Au1 Ba1 Sn4 (No. 63) / r2SCAN / ρλ product along the least favorable axis: 48.0 ×10⁻¹⁶ Ω m²
Ni2 Ti1 Zr1 (No. 11) / r2SCAN / ρλ product along the least favorable axis: 21.0 ×10⁻¹⁶ Ω m²
C1 Ca1 Co1 (No. 2) / r2SCAN / ρλ product along the least favorable axis: 75.0 ×10⁻¹⁶ Ω m² / degree of transport spin polarisation: 27 %
Al1 Mo1 Ru2 (No. 123) / r2SCAN / ρλ product along the least favorable axis: 41.6 ×10⁻¹⁶ Ω m²
Au1 Ga3 Mg3 (No. 12) / r2SCAN / ρλ product along the least favorable axis: 25.9 ×10⁻¹⁶ Ω m²
Au2 Pd2 Ti1 (No. 11) / r2SCAN / ρλ product along the least favorable axis: 22.1 ×10⁻¹⁶ Ω m²
FeCoB (Pnma) / r2SCAN / ρλ product along the least favorable axis: 15.5 ×10⁻¹⁶ Ω m² / degree of transport spin polarisation: 48 %
La2ScPt3Si4 (P-4m2) / r2SCAN / ρλ product along the least favorable axis: 59.0 ×10⁻¹⁶ Ω m²
Au5 Mg4 Mn1 (No. 123) / r2SCAN / ρλ product along the least favorable axis: 15.4 ×10⁻¹⁶ Ω m²
Ag1 C1 La2 Mn1 (No. 123) / r2SCAN / ρλ product along the least favorable axis: 38.2 ×10⁻¹⁶ Ω m²
B4 Eu1 Os4 (No. 86) / r2SCAN / ρλ product along the least favorable axis: 25.3 ×10⁻¹⁶ Ω m² / degree of transport spin polarisation: -16 %
LuAg2 (I4/mmm) / r2SCAN / ρλ product along the least favorable axis: 17.2 ×10⁻¹⁶ Ω m²
VNi12Cu3 (P4/mmm) / r2SCAN / ρλ product along the least favorable axis: 18.7 ×10⁻¹⁶ Ω m² / degree of transport spin polarisation: 14 %
Ag5 Sr4 Zn2 (No. 10) / r2SCAN / ρλ product along the least favorable axis: 21.4 ×10⁻¹⁶ Ω m²
Fe3 Ta1 Ti2 (No. 123) / r2SCAN / ρλ product along the least favorable axis: 51.8 ×10⁻¹⁶ Ω m²
Ag5 Au1 Ba6 (No. 65) / r2SCAN / ρλ product along the least favorable axis: 14.7 ×10⁻¹⁶ Ω m²
Ga1 Ge3 Ir4 Y2 (No. 115) / r2SCAN / ρλ product along the least favorable axis: 23.0 ×10⁻¹⁶ Ω m²
As4 Ni4 Ti1 Zr2 (No. 6) / r2SCAN / ρλ product along the least favorable axis: 105 ×10⁻¹⁶ Ω m²
LaRuSb3 (Pbcm) / r2SCAN+rVV10 / ρλ product along the least favorable axis: 107 ×10⁻¹⁶ Ω m²
Au1 La2 Pd1 Zn4 (No. 38) / r2SCAN / ρλ product along the least favorable axis: 22.7 ×10⁻¹⁶ Ω m²
Cu8Ag (Immm) / r2SCAN / ρλ product along the least favorable axis: 8.20 ×10⁻¹⁶ Ω m²
Al3 Ca2 Zn2 (No. 12) / r2SCAN / ρλ product along the least favorable axis: 20.2 ×10⁻¹⁶ Ω m²
Au5 La3 Zn6 (No. 71) / r2SCAN / ρλ product along the least favorable axis: 24.8 ×10⁻¹⁶ Ω m²
N1 Sn2 Ti4 (No. 139) / r2SCAN / ρλ product along the least favorable axis: 19.3 ×10⁻¹⁶ Ω m²
Ge2 Ir1 Ru1 Y2 (No. 26) / r2SCAN / ρλ product along the least favorable axis: 54.3 ×10⁻¹⁶ Ω m²
Al1 Ga6 Mg2 (No. 38) / r2SCAN / ρλ product along the least favorable axis: 11.5 ×10⁻¹⁶ Ω m²
Ag1 Au1 S4 Ta2 (No. 164) / r2SCAN / ρλ product along the least favorable axis: 128 ×10⁻¹⁶ Ω m²
Ba2PdCu (R3m) / r2SCAN+rVV10 / ρλ product along the least favorable axis: 21.4 ×10⁻¹⁶ Ω m²
Ca3 Pd1 Sn3 (No. 12) / r2SCAN / ρλ product along the least favorable axis: 66.4 ×10⁻¹⁶ Ω m²
Ca1 Ga4 Mg1 (No. 187) / r2SCAN / ρλ product along the least favorable axis: 50.3 ×10⁻¹⁶ Ω m²
IrGe4 (P3121) / r2SCAN / ρλ product along the least favorable axis: 74.8 ×10⁻¹⁶ Ω m²
Au2 Ti3 Zr3 (No. 25) / r2SCAN / ρλ product along the least favorable axis: 22.4 ×10⁻¹⁶ Ω m²